{"formula": "triclinic GeN4O2Si2Ti", "sg": "P1, no. 1", "xc": "PBEsol", "remark": "doubtful: it includes the strain energy of another functional's geometry", "energy of mixing from GeSiN2O and TiSiN2O in the Cm structure [meV/atom]": 26.05}